{"formula": "gaseous BiOCl⁺", "case": "doublet, cation of: chlorooxobismuth", "xc": "ωB97X-D3(BJ)", "r(Bi-O) [Å]": 2.013, "r(Bi-Cl) [Å]": 2.319, "θ(Cl–Bi–O) [degrees]": 92}
{"formula": "gaseous Bi(OH)", "case": "name: hydroxobismuth", "xc": "ωB97X-D3(BJ)", "r(Bi-O) [Å]": 2.068}
{"formula": "gaseous Bi(OH)3", "xc": "PBE0-D3(BJ)", "Bi-O bond length (central atom to ligand) [Å]": 2.054, "IAO atomic charge at the Bi center [e]": 1.50, "central-atom Bi charge from Bader charge analysis [e]": 1.82}